Within LDA, HfPtSSe3 [Pm] (remark: doubtful: it includes the strain energy of another functional's geometry) is found to have a formation energy per atom of -0.86 eV per atom.

Within PBEsol, GaZnScO$_4$ [R3m] is found to have a formation energy per atom of -2.22 eV per atom.

Within r2SCAN+rVV10, MgAu [R-3m] (remark: doubtful: it includes the strain energy of another functional's geometry) is found to have a formation energy per atom of -0.35 eV per atom.

cadmium metastannate [R3m] was studied in PBE (remark: doubtful: it includes the strain energy of another functional's geometry), where its formation energy per atom equals -1.08 eV per atom.